Simulation summary

At the PBEsol ΔSCF on r2SCAN+rVV10 geometries level, an N atom (in C3H9AlN; bonded to 3 C and Al) of reacted AlH3(NMe3) (split into C3H11AlN (on O and Ru) and H (on Ru)) on Ru(0001)-(2×2) with 0.25 ML of O in hcp sites (adsorbed at a surface density of 0.99 × 10¹⁴ per cm²) (remark: not checked against measurements; other products may be lower; the hole is probably overscreened in this small cell) shows a core-level N 1s binding-energy shift (relative to N bonded to 3 C and Al in gaseous AlH3(NMe3), after adding the adsorbate-free surface's work function) of 0.33 eV.
At the r2SCAN-D4//ωB97X-D3(BJ) level, the gas-phase dissociation BMeBr2 → BMeBr + Br (remark: not checked against measurements) shows a 0 K bond dissociation energy of 4.29 eV.
At the r2SCAN ΔSCF level, the titanium–vacancy complex (Ti_Si–Vac_N) in beta-trisilicon tetranitride (charge -1, on the N site with 3 Si at 1.73 Å, atom: Si with 3 N at 1.78 to 1.81 Å, 1.6 Å from the defect) (remark: such values missed their lab check; the frozen core may make Si's shifts 10 to 20% too large) shows a change in silicon 2p binding energy from its perfect-crystal value of -1.73 eV, a Si 2p BE shift due to initial-state effects, relative to the perfect lattice of -1.22 eV and a screening contribution to the Si 2p binding-energy shift with respect to the pristine crystal of -0.51 eV.
According to HSE06 on r2SCAN+rVV10 geometries, the 180° polarization domain wall on the (010) plane of orthorhombic HfO2 (space group No. 29, Pca2_1) (with the tetragonal pattern reversed and the polar layers in register, which is locally Pbca, strained across the polar axis by -1.5% along a and 0% along b) (remark: not checked against measurements) has a computed bandgap (of a single domain, on the supercell's k-mesh) of 6.12 eV, a computed bandgap (with the walls, on the supercell's k-mesh) of 6.03 eV, a valence band edge relative to the single-domain value of -0.01 eV and a ΔE_c relative to a single domain of -0.10 eV.
At the r2SCAN meta-GGA level, lead replacing aluminum (Pb_Al) in α-aluminum(III) oxide (charge +1, atom: Al with 6 O at 1.84 to 2.02 Å, 2.9 Å from the defect) shows a net Bader charge on Al in the ground state of 2.51 e and a Bader charge difference Δq of Al (defective minus pristine crystal) of 0.00 e.
At the a collision-limit estimate on PBE0-D3(BJ) level, the gas-phase reaction Sn(dmamp)2 → Sn(dmamp) + dmamp (dmamp: 1-dimethylamino-2-methyl-2-propoxo) (remark: not checked against measurements) shows a log10 of an upper bound on the high-pressure rate constant in s⁻¹ at 200 °C of -17.9, a log10 of an upper bound on the high-pressure rate constant in s⁻¹ at 300 °C of -11.0 and a log10 of an upper bound on the high-pressure rate constant in s⁻¹ at 400 °C of -6.1.
At the RPBE//rev-vdW-DF2 level, the reaction Si2H6* → SiH3SiH2* + H* on Rh(111) precovered with 4.0 Cl per nm² (1.01 nm² cell) (remark: not checked against measurements; it may split as it lands; a bond is so stretched that an adsorbate may be little more than its pieces; an adsorbed state may be short-lived) shows an energy of reaction with all species adsorbed separately of -2.58 eV.
According to r2SCAN+rVV10, the reaction Si-O + NH3 → Si-NH2 + H-O of one molecule with one Si-O bond in borophosphosilicate glass with three B and two P to 14 Si (modelled as Si28B6P4O75) (at one 1.63 Å bond picked for a low transition state, with the attacked Si bonded to 4 O, and the leaving O to 1 P and 1 Si at an angle of 151° to the bond, before the molecule comes) (remark: the glass is a bond-switching model) has a net charge on the attacked Si by Bader partitioning of 3.27 e and a partial charge (Bader) on the leaving O of -1.60 e.
At the r2SCAN-D4//ωB97X-D3(BJ) level, the gas-phase dissociation nBuNH2 → CH3CH2CH2CH2NH + H (parent molecule: butylamine) (remark: not checked against measurements) shows a 0 K bond dissociation energy of 3.97 eV.
At the r2SCAN meta-GGA level, P42/mnm SnO2 containing 8.6×10²⁰ F atoms/cm³ in place of 1.56% of the O atoms (periodically doped with neutral impurities, r2SCAN cell parameters from before doping, excluding SOC) (remark: the same calculation in HSE06 missed its lab check) shows a conductivity effective mass along c (pristine host, rigid-band model, same electron density) of 0.332 m₀ and a m_opt,⊥c (undoped host, RBA, matched electron concentration) of 0.405 m₀.
According to scalar-relativistic CCSD(T), a neutral Mo atom interacting with a neutral La atom in vacuum (lowest potential curve found, separated-atom asymptote set to zero) (remark: not checked against measurements) has a potential energy of interaction with the atoms 0.35 Å apart of 8858.2 eV, a potential energy of interaction with the atoms 0.4 Å apart of 6104.4 eV, a potential energy of interaction with the atoms 0.45 Å apart of 4396.0 eV, a potential energy of interaction with the atoms 0.5 Å apart of 3254.6 eV, a potential energy of interaction with the atoms 0.6 Å apart of 1848.0 eV and a potential energy of interaction with the atoms 0.7 Å apart of 1066.5 eV.
According to r2SCAN+rVV10, an N dangling bond (backed by two Si) near the interface of Si3N4 on the polar faces of GaN (3.3 Å into the amorphous Si3N4 from interface 2, the N face, (000-1), of GaN against Si3N4, total charge 0, reaction: N• + H2 → N-H + H) (remark: one path at one site in one model; the released atom ends up bonded, not free; not checked against measurements) has an energy of the initial state with respect to the neutral dangling bond plus free H2 of 0.21 eV and a reaction energy for infinitely separated reactants and products of 0.37 eV.
At the rev-vdW-DF2 level, the reaction Al(N(CH3)2)* → Al* + N(CH3)2* on Al/Ni-terminated NiAl(110) (remark: the saddle has no imaginary mode on a rigid slab) shows an Al-N bond length in the transition state (breaking bond) of 4.00 angstrom, a Q_ads^TS (Bader, net) of -0.01 e and a ZPE correction to E_a,fwd of -0.04 eV.
According to PBE0-D3(BJ)//ωB97X-D3(BJ), the gas-phase dissociative electron attachment e⁻ + HfCp2Cl2 → HfCpCl2⁻ + Cp (remark: not checked against measurements; a ground state's spin is unsure) has a thermochemical threshold at 0 K of 3.19 eV.
According to scalar-relativistic Hartree-Fock, a neutral Ti atom interacting with a neutral Lu atom in vacuum (lowest potential curve found, separated-atom asymptote set to zero) (remark: not checked against measurements) has a potential energy of interaction with the atoms 1.3 Å apart of 39.32 eV, a potential energy of interaction with the atoms 1.4 Å apart of 26.66 eV, a potential energy of interaction with the atoms 1.5 Å apart of 18.31 eV, a potential energy of interaction with the atoms 1.6 Å apart of 12.85 eV, a potential energy of interaction with the atoms 1.8 Å apart of 6.618 eV and a potential energy of interaction with the atoms 2 Å apart of 3.502 eV.
According to HSE06 (partly with r2SCAN force constants) + T-matrix and Boltzmann transport, zinc at an interstitial site (Zn_i) in aluminium nitride (AlN) (electrically neutral, 1x10^20 defects/cc) (remark: the same calculation in r2SCAN missed its lab check) has a mean phonon-defect scattering rate τ⁻¹ at a frequency of 2 THz of 3.2 ns⁻¹, a mean phonon-defect scattering rate τ⁻¹ at a frequency of 3 THz of 23 ns⁻¹, a mean phonon-defect scattering rate τ⁻¹ at a frequency of 4 THz of 170 ns⁻¹, a mean phonon-defect scattering rate τ⁻¹ at a frequency of 6 THz of 160 ns⁻¹, a mean phonon-defect scattering rate τ⁻¹ at a frequency of 8 THz of 160 ns⁻¹ and a mean phonon-defect scattering rate τ⁻¹ at a frequency of 12 THz of 190 ns⁻¹.